When Li4Zn4AsP3 [P-43m] is calculated with PET-OMat-S (machine-learned potential), the atomic volume is 16.3 Å^3/atom. When a substitutional silicon impurity at the antimony site (SiSb) (next to 3 B and 1 Ga) in GaBSb2 [R3m] (substituted fraction x = 1/14) is calculated with PET-OMat-S (machine-learned potential), the energy of substitution is 0.04 eV. When Al3Ag [C2/m] is calculated with DFT (PBE), the mean density of states in a window of roughly ±0.2 eV centred on EF is 0.350 states/eV per atom. We ran DFT (PBEsol) on a neutral Ge-on-Mo antisite (next to 3 Ge and 7 Si) in W2Mo2Ge3Si5 [Pm] (24-atom cell, from the pure elements) and found that its formation enthalpy is 5.12 eV. When the (100) face of argutite (GeO2) (8.9 Å slab) is calculated with DFT (r2SCAN), the E_vac − E_VBM is 8.84 eV. When a neutral Ga-on-In antisite in InGaSe2 [P63mc] (32-atom cell, from the pure elements) is calculated with DFT-LDA (remark: doubtful: it includes the strain energy of another functional's geometry), the formation enthalpy is -0.12 eV. When a thin film exposing the (10-10) face of TaN (thickness ≈ 8 Å, Nb substituted for the outermost Ta) is calculated with DFT (PBEsol), the work function is 4.10 eV. When PtSiS [P2_13] is calculated with DFT (PBE), the cell parameter a is 5.841 angstrom, the ρ is 8.509 g/cc, the mean nearest-neighbour (NN) spacing is 2.295 angstrom and the smallest interatomic separation is 2.236 angstrom. We ran DFT (r2SCAN) on a substitutional hydrogen impurity at the oxygen site (HO) in RbSO2F [P2_1/m] (dopant: H, 12.5%) and found that its cell parameter a is 5.015 angstrom, its lattice constant b is 5.599 angstrom, its cell length c is 7.091 angstrom, its average distance from the dopant atom to the nearest neighboring atom is 1.369 angstrom and its relative change in volume per atom is -0.410 %. We ran DFT (r2SCAN) on GaIn3Sb3N [Pm] and found that its mean density of states in a window of roughly ±0.4 eV centred on EF is 0.163 states/eV per atom. When O substituting for F in PbF2 [R-3m] (under -3% of biaxial strain in the (111) plane, 1 in 16) is calculated with r2SCAN+rVV10, the M_tot per cell is 1 Bohr magnetons and the maximum local spin moment is 0.432 Bohr magnetons. When a 2D sheet of V2ZrHfS3Se5 is calculated with PET-OMat-S (machine-learned potential), the mixing energy relative to isostructural Hf2V2S3Se5 and Zr2V2S3Se5 sheets is 0.319 meV per atom. We ran DFT (PBEsol) on a neutral germanium vacancy (VGe) (next to 3 Ge and 1 Si) in Ge2SiC [P3m1] (32 atoms per supercell, pure elements as reference) (remark: doubtful) and found that its formation enthalpy is -1.48 eV. We ran r2SCAN+D3(BJ)-ATM on the (111) surface of Cs2SnI6 [Fm-3m] (13.3 Å film) and found that its electron affinity (EA) is 5.30 eV. When a 2D sheet of YLaTe6 is calculated with DFT (PBEsol), the cell parameter a is 4.320 angstrom and the thickness d from the bottommost to the topmost atom is 9.224 angstrom. We ran DFT (PBEsol) on a (001) film of HfTiO4 (about 7 Å thick (on the ordered crystal's own axes)) and found that its E_vac − E_VBM is 7.21 eV.